Simulation summary

When Mg on Si's site next to O on C's site in 4H-SiC (P63mc) (4H polytype, charge 0, on the Si site with 4 C at 1.88 to 1.89 Å and the C site with 4 Si at 1.88 to 1.90 Å) is calculated with r²SCAN (remark: such values missed their lab check), the ΔE$_{B}$(Si 2p) relative to the perfect crystal (initial state, mean of 3 atoms 2.4 Å from the defect centre) is 1.11 eV, the average initial-state C 1s core-level shift (CLS, binding-energy scale) from pristine bulk for 2 atoms in the shell 2.6 Å from the defect center, lower in value of the shell's 2 environments is -1.25 eV, the initial-state C 1s core-level shift (CLS, binding-energy scale) from pristine bulk for one atom in the shell 2.6 Å from the defect center, higher in value of the shell's 2 site classes is -1.14 eV, the ΔE$_{B}$(C 1s) relative to the perfect crystal (initial state, mean of 4 atoms 3.2 Å from the defect centre) is 0.32 eV, the ΔE$_{B}$(C 1s) relative to the perfect crystal (initial state, mean of 2 atoms 3.6 Å from the defect centre) is 0.34 eV and the ΔE$_{B}$(C 1s) relative to the perfect crystal (initial state, mean of 2 atoms 3.8 Å from the defect centre) is 0.28 eV.